First-principles data

Crystal & Symmetry & Method & Electron polaron mass [m_e] \\
\hline
RhAsSe & P2₁3 & r2SCAN & 0.55 \\
Ca₆TiO₈ & Fm3̄m & r2SCAN & 7.1 \\
Bi2S3 & C2/m & r2SCAN+rVV10 and r2SCAN & 0.43 \\
Ba₂GaSbS₅ & Pnma & r2SCAN+rVV10 and r2SCAN & 0.81 \\
BiNbO4 & C2/c & r2SCAN & 3.5 \\
Sr₃YIrO₆ & R3̄c & r2SCAN & 4.2 \\
SrAg2O2 & I41/amd & r2SCAN & 2.3 \\
Ba₄SnP₄ & P4₂/nmc & r2SCAN+rVV10 and r2SCAN & 1.2 \\